Simulation summary

Y3TiO [Pm-3m], cell parameters taken from Y3ZrO; SevenNet-l3i5 (machine-learned potential); v_L (polycrystal): 4.555 km s⁻¹; transverse elastic wave velocity in the polycrystal: 2.264 km s⁻¹; Debye temperature from elastic constants: 269.1 K
InGa2Al2P5 [C222_1]; SevenNet-l3i5 (machine-learned potential); v_L (polycrystal): 5.901 km s⁻¹; transverse elastic wave velocity in the polycrystal: 3.301 km s⁻¹; Debye temperature from elastic constants: 391.2 K
CsMg2Cd2As3 [P4mm]; PBEsol; v_L (polycrystal): 3.303 km s⁻¹; transverse elastic wave velocity in the polycrystal: 1.916 km s⁻¹; Debye temperature from elastic constants: 212.2 K
SrCu3Si4O12 [Im-3]; MACE-MPA-0 (machine-learned potential); v_L (polycrystal): 9.085 km s⁻¹; transverse elastic wave velocity in the polycrystal: 5.261 km s⁻¹; Debye temperature from elastic constants: 837.4 K
Ba2IrPdO6 [Fm-3m]; CHGNet 0.3.0 (machine-learned potential); v_L (polycrystal): 4.090 km s⁻¹; transverse elastic wave velocity in the polycrystal: 1.494 km s⁻¹; Debye temperature from elastic constants: 206.5 K
YB6 [Pm-3m]; SevenNet-l3i5 (machine-learned potential); v_L (polycrystal): 8.037 km s⁻¹; transverse elastic wave velocity in the polycrystal: 3.613 km s⁻¹; Debye temperature from elastic constants: 565.8 K; vs measured: Debye temperature 922 K
In3GaAl2N6 [P1]; PET-MAD-S 1.6 (machine-learned potential); v_L (polycrystal): 6.870 km s⁻¹; transverse elastic wave velocity in the polycrystal: 3.773 km s⁻¹; Debye temperature from elastic constants: 533.3 K
PuNi3 [Pm-3m]; SevenNet-l3i5 (machine-learned potential); v_L (polycrystal): 4.221 km s⁻¹; transverse elastic wave velocity in the polycrystal: 1.974 km s⁻¹; Debye temperature from elastic constants: 271.1 K
Mn2Mo2Cr3Ru [Pmmm]; PBEsol (remark: doubtful); v_L (polycrystal): 6.136 km s⁻¹; transverse elastic wave velocity in the polycrystal: 3.424 km s⁻¹; Debye temperature from elastic constants: 486.4 K
Mn5Zn [Cmmm], cell parameters taken from Mn5Al; PBEsol; v_L (polycrystal): 6.035 km s⁻¹; transverse elastic wave velocity in the polycrystal: 2.989 km s⁻¹; Debye temperature from elastic constants: 448.4 K
Sr2MoCdO6 [Fm-3m]; SevenNet-l3i5 (machine-learned potential); v_L (polycrystal): 5.084 km s⁻¹; transverse elastic wave velocity in the polycrystal: 1.629 km s⁻¹; Debye temperature from elastic constants: 226.6 K
Sc3Al [Pm-3m], cell parameters taken from Sc3Sn; SevenNet-0 (machine-learned potential); v_L (polycrystal): 4.887 km s⁻¹; transverse elastic wave velocity in the polycrystal: 2.225 km s⁻¹; Debye temperature from elastic constants: 262.4 K
Sr3ZnO4 [Pm-3m]; PBEsol; v_L (polycrystal): 5.860 km s⁻¹; transverse elastic wave velocity in the polycrystal: 3.370 km s⁻¹; Debye temperature from elastic constants: 447.4 K
FeSnAl [I4mm]; r²SCAN; v_L (polycrystal): 5.340 km s⁻¹; transverse elastic wave velocity in the polycrystal: 2.902 km s⁻¹; Debye temperature from elastic constants: 387.1 K
PuAl2 [Fd-3m]; MACE-MPA-0 (machine-learned potential) (remark: not the ground state); v_L (polycrystal): 4.186 km s⁻¹; transverse elastic wave velocity in the polycrystal: 2.378 km s⁻¹; Debye temperature from elastic constants: 289.8 K
L12 NiPt3 [Pm-3m]; PET-OMat-S (machine-learned potential); v_L (polycrystal): 4.191 km s⁻¹; transverse elastic wave velocity in the polycrystal: 2.015 km s⁻¹; Debye temperature from elastic constants: 276.4 K
V4RhPt [F-43m]; PET-OMat-S (machine-learned potential); v_L (polycrystal): 5.548 km s⁻¹; transverse elastic wave velocity in the polycrystal: 3.019 km s⁻¹; Debye temperature from elastic constants: 420.1 K
Mn2Nb2Cr3Ru [Pmmm]; PBEsol (remark: doubtful); v_L (polycrystal): 6.134 km s⁻¹; transverse elastic wave velocity in the polycrystal: 3.417 km s⁻¹; Debye temperature from elastic constants: 478.5 K
Sc3Hf2TaCo6 [Cmmm]; r²SCAN; v_L (polycrystal): 5.144 km s⁻¹; transverse elastic wave velocity in the polycrystal: 2.958 km s⁻¹; Debye temperature from elastic constants: 392.1 K
LiCu3ZrTe4 [P-43m]; PET-OMat-S (machine-learned potential); v_L (polycrystal): 3.102 km s⁻¹; transverse elastic wave velocity in the polycrystal: 1.478 km s⁻¹; Debye temperature from elastic constants: 166.1 K
ordered W0.25Mo0.75 [Fm-3m], at a pressure of 5 GPa; optB88-vdW; v_L (polycrystal): 6.110 km s⁻¹; transverse elastic wave velocity in the polycrystal: 3.235 km s⁻¹; Debye temperature from elastic constants: 429.7 K
HfPtMn [I4mm]; PBEsol; v_L (polycrystal): 4.111 km s⁻¹; transverse elastic wave velocity in the polycrystal: 2.074 km s⁻¹; Debye temperature from elastic constants: 273.6 K
Fe8Co4SiGe3 [P-43m]; SevenNet-l3i5 (machine-learned potential); v_L (polycrystal): 5.143 km s⁻¹; transverse elastic wave velocity in the polycrystal: 2.094 km s⁻¹; Debye temperature from elastic constants: 312.4 K
LiNbRhAl [F-43m]; optB88-vdW; v_L (polycrystal): 6.292 km s⁻¹; transverse elastic wave velocity in the polycrystal: 3.505 km s⁻¹; Debye temperature from elastic constants: 475.5 K
NiZnGe6N6 [Fm-3m]; PET-OMat-S (machine-learned potential); v_L (polycrystal): 3.915 km s⁻¹; transverse elastic wave velocity in the polycrystal: 1.555 km s⁻¹; Debye temperature from elastic constants: 165.3 K
Nb2CrMn [Fm-3m]; SevenNet-l3i5 (machine-learned potential); v_L (polycrystal): 6.001 km s⁻¹; transverse elastic wave velocity in the polycrystal: 2.183 km s⁻¹; Debye temperature from elastic constants: 301.1 K
Ir7Hg [Fm-3m]; r²SCAN; v_L (polycrystal): 5.016 km s⁻¹; transverse elastic wave velocity in the polycrystal: 2.742 km s⁻¹; Debye temperature from elastic constants: 369.6 K
Mg5Co6Al [Immm]; PBEsol; v_L (polycrystal): 5.640 km s⁻¹; transverse elastic wave velocity in the polycrystal: 3.144 km s⁻¹; Debye temperature from elastic constants: 441.3 K
MoRu2Zn [Fm-3m]; MACE-MPA-0 (machine-learned potential); v_L (polycrystal): 5.937 km s⁻¹; transverse elastic wave velocity in the polycrystal: 2.841 km s⁻¹; Debye temperature from elastic constants: 391.4 K
Pb2ZrTaO6 [Fm-3m]; SevenNet-l3i5 (machine-learned potential); v_L (polycrystal): 5.022 km s⁻¹; transverse elastic wave velocity in the polycrystal: 2.482 km s⁻¹; Debye temperature from elastic constants: 341.6 K
UIrSb [F-43m]; MACE-MPA-0 (machine-learned potential); v_L (polycrystal): 4.062 km s⁻¹; transverse elastic wave velocity in the polycrystal: 2.055 km s⁻¹; Debye temperature from elastic constants: 239.8 K
Li2HgSiSe4 [Aem2]; PBEsol; v_L (polycrystal): 3.272 km s⁻¹; transverse elastic wave velocity in the polycrystal: 1.650 km s⁻¹; Debye temperature from elastic constants: 191.2 K